{"formula": "CsK3Cl4", "sg": "Pm-3m, #221", "case": "V(Cl)^× (next to 6 K), 32-atom cell", "xc": "HSE06 hybrid DFT", "calculated widest DOS gap near the Fermi level EF [eV]": 4.395, "calculated energy gap between occupied and unoccupied states [eV]": 0.530, "net magnetic moment of the simulation cell (spin only) [Bohr magnetons]": 1, "maximum site-projected spin moment [Bohr magnetons]": 0.014}
{"formula": "LuGa2AlO6", "sg": "R3, #146", "case": "Mg(Al), 1 in 4", "xc": "LDA+U", "calculated widest DOS gap near the Fermi level EF [eV]": 3.388, "calculated energy gap between occupied and unoccupied states [eV]": 0.000}
{"formula": "ScGaAl2N4", "sg": "Pmm2, #25", "xc": "PBE0", "calculated widest DOS gap near the Fermi level EF [eV]": 3.618, "calculated energy gap between occupied and unoccupied states [eV]": 3.618}
{"formula": "Mg2SnSiO6", "sg": "R3, #146", "case": "Ti(Sn), 1 in 4", "xc": "HSE06 hybrid DFT", "calculated widest DOS gap near the Fermi level EF [eV]": 5.370, "calculated energy gap between occupied and unoccupied states [eV]": 5.370}